Simulation summary

| Compound | Space group | Functional | Result | measured |
|---|---|---|---|---|
| Ga4Bi3As | No. 215 | r2SCAN+rVV10 | volumetric mass density 7.00 g cm⁻³; energy relative to competing phases 47 meV per atom; crystal binding energy relative to isolated atoms 2.92 eV per atom; Fermi-level density of states 0.03 per eV per atom | - |
| disodium sulfide | No. 194 | diffusion Monte Carlo on cohesion (with LDA's fixed nodes) | diffusion Monte Carlo cohesive energy 2.90 eV per atom | Na2S (Fm-3m): cohesive energy = 208 kcal/mol (298 K) |